DFT results

r2SCAN run on Co₄Ca₄BCSi₂ [C2/m] finished: mean distance from C to its 2 nearest neighbours = 1.735 Å, mean distance from B to its 2 nearest neighbours = 1.826 Å